Computed values

According to r2SCAN+D3(BJ), Sb_Te (site 1 of 2) in Hf4SnSe8Te2 in P3m1 (substituted fraction x = 1/6) has a length of lattice vector a of 3.793 Å, a c-axis lattice parameter of 31.79 Å, a doped-site bond distance d_avg, averaged over the 3 nearest neighbours of 2.907 Å and a change in average atomic volume of -0.483 %.
At the DFT (r2SCAN) level, LaY5As6 in C2/m shows a length of lattice vector a of 7.215 Å, a lattice constant b of 12.50 Å, a c-axis lattice parameter of 7.215 Å, a crystallographic density Dx of 5.594 g/cm^3, a ⟨dNN⟩ of 2.910 Å and a β (conventional cell) of 109.5 °.
According to DFT-PBEsol, Sn_Cr in CrCo2Ni9 in P4/mmm (substituted fraction x = 1/4) has a length of lattice vector a of 3.487 Å, a c-axis lattice parameter of 10.50 Å, a doped-site bond distance d_avg, averaged over the 12 nearest neighbours of 2.555 Å and a change in average atomic volume of 1.532 %.
According to DFT (r2SCAN), In_Pd in delta-Pd2Al3 (substituted fraction x = 1/18) has a length of lattice vector a of 4.248 Å, a c-axis lattice parameter of 5.169 Å, a doped-site bond distance d_avg, averaged over the 11 nearest neighbours of 2.824 Å and a change in average atomic volume of 1.601 %.
According to DFT (r2SCAN), Na2MgZrSe4 in P2/m has a length of lattice vector a of 6.815 Å, a lattice constant b of 3.931 Å and a c-axis lattice parameter of 7.220 Å.
At the hybrid DFT (HSE06) level, As_Se in Fr2PdSe2 in Immm (substituted fraction x = 1/14) shows a length of lattice vector a of 3.905 Å, a lattice constant b of 7.987 Å, a c-axis lattice parameter of 10.98 Å, a doped-site bond distance d_avg, averaged over the 2 nearest neighbours of 2.433 Å and a change in average atomic volume of 0.352 %.
According to DFT-PBEsol, a (001)-oriented slab of Nb2W (~10 Å thick) has a length of lattice vector a of 3.215 Å, a ⟨dNN⟩ of 2.731 Å and a thickness d from the bottommost to the topmost atom of 7.920 Å.
According to DFT (r2SCAN), P substituting for S in AgCuHgGeS4 in I-4 (1 in 16) has a length of lattice vector a of 5.622 Å, a c-axis lattice parameter of 10.85 Å, a doped-site bond distance d_avg, averaged over the 4 nearest neighbours of 2.347 Å and a change in average atomic volume of 0.013 %.
According to DFT (r2SCAN), Cd_Li in LiNi2P2 in I4/mmm (substituted fraction x = 1/5) has a length of lattice vector a of 3.788 Å, a c-axis lattice parameter of 9.057 Å, a doped-site bond distance d_avg, averaged over the 16 nearest neighbours of 2.928 Å and a change in average atomic volume of 1.978 %.
At the DFT (r2SCAN) level, Se_O in ZnAl2O4 spinel (substituted fraction x = 1/16) shows a length of lattice vector a of 8.239 Å, a doped-site bond distance d_avg, averaged over the 4 nearest neighbours of 2.312 Å and a change in average atomic volume of 6.053 %.
At the DFT (r2SCAN) level, InSnO2 in C2/m shows a length of lattice vector a of 5.676 Å, a lattice constant b of 3.276 Å, a c-axis lattice parameter of 7.040 Å, a crystallographic density Dx of 6.993 g/cm^3, a ⟨dNN⟩ of 2.214 Å and an average distance between Sn and its 2 nearest neighbours of 2.292 Å.
At the DFT (r2SCAN) level, K_Sr (site 1 of 2) in Sr2Ag2SeTeF2 in P4mm (substituted fraction x = 1/8) shows a length of lattice vector a of 4.258 Å, a c-axis lattice parameter of 9.593 Å, a doped-site bond distance d_avg, averaged over the 4 nearest neighbours of 2.702 Å and a change in average atomic volume of 1.379 %.
At the DFT (r2SCAN) level, PtBi2 in P-3m1 shows a length of lattice vector a of 4.134 Å and a c-axis lattice parameter of 5.569 Å.
According to DFT (r2SCAN), Si_P in enargite-type Cu3PSe4 (substituted fraction x = 1/4) has a length of lattice vector a of 7.657 Å, a lattice constant b of 6.675 Å, a c-axis lattice parameter of 6.393 Å, a doped-site bond distance d_avg, averaged over the 4 nearest neighbours of 2.297 Å and a change in average atomic volume of 0.123 %.
According to DFT (r2SCAN), Mn_Co (site 2 of 2) in Co4Pt5Ni in P4/mmm (25% Mn doping) has a length of lattice vector a of 2.721 Å, a c-axis lattice parameter of 18.37 Å, a doped-site bond distance d_avg, averaged over the 12 nearest neighbours of 2.732 Å and a change in average atomic volume of 2.309 %.
According to DFT-PBEsol, In6Al7 in R-3m has a length of lattice vector a of 5.565 Å, a c-axis lattice parameter of 30.27 Å, a crystallographic density Dx of 5.386 g/cm^3, a ⟨dNN⟩ of 2.922 Å and a smallest interatomic separation of 2.773 Å.
At the DFT (r2SCAN) level, Cd_Zn (next to 3 S and 1 Se) in Zn3S2Se in P63mc (substituted fraction x = 1/24) shows a length of lattice vector a of 3.885 Å, a c-axis lattice parameter of 19.14 Å, a doped-site bond distance d_avg, averaged over the 4 nearest neighbours of 2.529 Å and a change in average atomic volume of 1.110 %.
At the DFT (r2SCAN) level, AgCu8In3 in P3m1 shows a length of lattice vector a of 5.004 Å and a c-axis lattice parameter of 7.916 Å.
At the DFT (r2SCAN) level, In substituting for Pd (next to 8 Pd and 4 Sc) in LaScPd6 in P4/mmm (1 in 24) shows a length of lattice vector a of 4.141 Å, a c-axis lattice parameter of 8.058 Å, a doped-site bond distance d_avg, averaged over the 12 nearest neighbours of 2.883 Å and a change in average atomic volume of 0.973 %.
According to r2SCAN+D3(BJ), I_Se in ordered HfSe0.5Te1.5 in P-3m1 (substituted fraction x = 1/6) has a length of lattice vector a of 7.849 Å, a c-axis lattice parameter of 6.724 Å, a doped-site bond distance d_avg, averaged over the 3 nearest neighbours of 3.026 Å and a change in average atomic volume of 1.313 %.
According to DFT-PBEsol, Nb_Ti (3-fold site) in Ti8CN4 in R-3m (substituted fraction x = 1/16) has a length of lattice vector a of 5.960 Å, a c-axis lattice parameter of 14.55 Å, a doped-site bond distance d_avg, averaged over the 3 nearest neighbours of 2.147 Å and a change in average atomic volume of 0.493 %.
At the DFT (r2SCAN) level, Ga_Ge (site 3 of 3) in ordered Sn0.125Ge0.75Si0.125 in I-4 (substituted fraction x = 1/24) shows a length of lattice vector a of 5.738 Å, a c-axis lattice parameter of 11.56 Å, a doped-site bond distance d_avg, averaged over the 4 nearest neighbours of 2.442 Å and a change in average atomic volume of 0.028 %.
According to DFT (r2SCAN), Cu3Au-type Pt3Pb has a length of lattice vector a of 4.098 Å, a crystallographic density Dx of 19.12 g/cm^3, a ⟨dNN⟩ of 2.898 Å and an average distance between Pb and its 12 nearest neighbours of 2.898 Å. Measurements on it find a = 4.04 Å (L1_2 (AuCu3 type)).
According to DFT (r2SCAN), P substituting for Ge in Y6Ge2SnSe3 in P-1 (1 in 6) has a length of lattice vector a of 4.150 Å, a lattice constant b of 8.386 Å, a c-axis lattice parameter of 9.341 Å, a doped-site bond distance d_avg, averaged over the 6 nearest neighbours of 2.862 Å and a change in average atomic volume of -0.716 %.